SiO2-covered Si(111), interstitial H (charge +1; 0.7 Å into the Si from the interface; nearest its centre are H at 0.0 Å, Si at 1.6 Å and Si at 1.6 Å) in a stack | PBEsol on HSE06 geometries (remark: atoms' shifts narrowly missed their lab check; one small model of the interface) | defect-induced initial-state Si 2p binding-energy shift for one atom 1.6 Å from the defect center (lower-valued of 2 site types at that distance): 0.96 eV | defect-induced ΔE_B(Si 2p) (initial state, one atom 1.6 Å from the defect center, higher of 2 distinct values there): 1.02 eV | defect-induced initial-state O 1s core-level shift for one atom 2.6 Å from the defect center: 0.75 eV | mean initial-state Si 2p core-electron binding energy shift (ΔCEBE) induced by the defect on 2 atoms lying 3.1 Å from its centre, the lower in value of 2 classes at that radius: 0.43 eV | defect-induced ΔE_B(Si 2p) (initial state, one atom 3.1 Å from the defect center, higher of 2 distinct values there): 0.52 eV | defect-induced initial-state Si 2p core-level shift for one atom 3.2 Å from the defect center: 0.49 eV